Simulation summary

Crystal & Space group & Theory & Result \\
\hline
monoclinic Ba₂In₂Sn₇ & C2/m, No. 12 & r²SCAN & absorptive part of the interband relative permittivity at 0.5 eV 68; absorptive part of the interband relative permittivity at 0.75 eV 47; absorptive part of the interband relative permittivity at 1 eV 41; absorptive part of the interband relative permittivity at 1.25 eV 36; absorptive part of the interband relative permittivity at 1.5 eV 30; absorptive part of the interband relative permittivity at 2 eV 23 \\
orthorhombic ScCoAl & Amm2, No. 38 & r²SCAN & ρλ along the worst axis 60.3 ×10⁻¹⁶ Ω m² \\
tetragonal Y₂AgZn₄Al₃ & P-4m2, No. 115 & r²SCAN & per-atom electron population of the occupied Al(3p) states 3.0; occupied Al 3p band center relative to the Fermi level -2.74 eV \\
orthorhombic Ag₂ZnAlF₇ & Imma, No. 74 & HSE06 & computed minimum direct band gap 3.92 eV; computed electronic band gap Eg with SOC included 3.81 eV \\
Ba6Bi2PSe & P21/c & r2SCAN+rVV10 & per-atom electron population of the occupied P(3p) states 5.0; occupied P 3p band center relative to the Fermi level -1.99 eV; per-atom electron population of the occupied Se(4p) states 5.5; occupied Se 4p band center relative to the Fermi level -3.62 eV \\
RbPu3I8 & R-3m & r2SCAN+rVV10 & average volume per atom 45.3 A^3/atom \\
cubic Rb₆CdF₈ & Fm-3m, No. 225 & r²SCAN & convex hull distance ΔE_hull 14 meV atom⁻¹; E_coh per atom 3.65 eV per atom; calculated density 3.78 g/cm³ \\
Rb2La2PuO6 & C2/m & r²SCAN & electron density-of-states effective mass 3.5 m₀; effective density of states in the conduction band at 300 K 1.6e+20 cm^-3; energy offset of the next same-spin conduction band 0.08 eV; E_CBM(opposite spin) − E_CBM 0.93 eV; hole eff. mass 40 m₀; density of states effective mass of holes 17 m₀ \\
orthorhombic Ba₅CaMg₆ & Immm, No. 71 & r²SCAN & computed VBM–CBM gap 0.00 eV \\
CsPuH2Cl8 & P-1 & r2SCAN+rVV10 & Cs-site Vzz -2.02 ×10²¹ V/m²; ηQ(Cs) 0.49; Cs quadrupolar coupling magnitude 0.168 MHz; highest zero-field quadrupole resonance frequency of the Cs nuclei 0.035 MHz; H-site Vzz 2.32 ×10²¹ V/m²; ηQ(H) 0.01 \\
tetragonal VPd₂Cu & I4/mmm, No. 139 & r²SCAN & bulk modulus K 173 GPa \\
orthorhombic MgCrO₄ (magnesium chromate) & Cmcm, No. 63 & r²SCAN & electron density-of-states effective mass 3.4 m₀; effective density of states in the conduction band at 300 K 1.6e+20 cm^-3; energy separation between the two lowest conduction bands 0.17 eV; hole eff. mass 2.3 m₀; density of states effective mass of holes 2.8 m₀; valence band effective density of states Nv at 300 K 1.2e+20 cm^-3 \\
C2H3AgN3O4Re & P-1 & r2SCAN+rVV10 & net magnetization 0.00 Bohr magnetons per atom \\
tetragonal ordered La₄As₂.₅P₀.₅ & I-4, No. 82 & r2SCAN+rVV10 & G-modulus 34.6 GPa; elastic modulus 88.9 GPa; Poisson coefficient 0.28; calculated density 6.58 g/cm³; bulk modulus (K) 68.7 GPa; universal anisotropy index A^U 0.22 \\
hexagonal Hf₃SnN₂ & P6₃/mmc, No. 194 & r²SCAN & average QTAIM charge of Hf 1.62 e; average QTAIM charge of Sn -0.91 e; average QTAIM charge of N -1.98 e \\
orthorhombic Li₄TaN₃ & Ibca, No. 73 & r²SCAN & elastic modulus c44 63.4 GPa; elastic modulus c55 70.7 GPa; elastic modulus c66 59.4 GPa \\